{"formula": "cubic Al32H", "sg": "P-43m", "case": "no spin", "xc": "r2SCAN", "D_calc [g/cm3]": 2.80, "cohesive energy [eV per atom]": 3.53, "total DOS at the Fermi energy [per eV per atom]": 0.35}
{"formula": "W4B3", "sg": "C2/m", "xc": "r2SCAN", "D_calc [g/cm3]": 15.85, "energy above the lowest-energy combination of other phases [meV/atom]": 107, "cohesive energy [eV per atom]": 7.43, "total DOS at the Fermi energy [per eV per atom]": 0.45}
{"formula": "Ti6Pd7Al16", "sg": "Fm-3m", "xc": "r2SCAN", "D_calc [g/cm3]": 5.42, "energy above the lowest-energy combination of other phases [meV/atom]": 16, "cohesive energy [eV per atom]": 4.62, "total DOS at the Fermi energy [per eV per atom]": 0.27}
{"formula": "tetragonal PdLa5Se4", "sg": "I4/mmm", "xc": "r2SCAN", "D_calc [g/cm3]": 6.51, "energy above the lowest-energy combination of other phases [meV/atom]": 34, "cohesive energy [eV per atom]": 5.33, "total DOS at the Fermi energy [per eV per atom]": 0.70}
{"formula": "Mg2Cd2TeSe3", "sg": "C2", "xc": "r2SCAN+rVV10", "D_calc [g/cm3]": 4.61, "energy above the lowest-energy combination of other phases [meV/atom]": 49, "cohesive energy [eV per atom]": 3.11}
{"formula": "KV2Te3", "sg": "P21/m", "xc": "r2SCAN+rVV10", "D_calc [g/cm3]": 5.03, "energy above the lowest-energy combination of other phases [meV/atom]": 56, "cohesive energy [eV per atom]": 3.74}
{"formula": "rhombohedral In2ScTe4", "sg": "R-3m", "xc": "r2SCAN+rVV10", "D_calc [g/cm3]": 5.49, "energy above the lowest-energy combination of other phases [meV/atom]": 79, "cohesive energy [eV per atom]": 3.50, "total DOS at the Fermi energy [per eV per atom]": 0.49}
{"formula": "orthorhombic SnZnSrSe4", "sg": "Fdd2", "xc": "r2SCAN", "D_calc [g/cm3]": 4.90, "energy above the lowest-energy combination of other phases [meV/atom]": -5, "cohesive energy [eV per atom]": 3.49, "expt.": "SnZnSrSe4 (orthorhombic): density = 5.009 g/cm³ (X-ray density)"}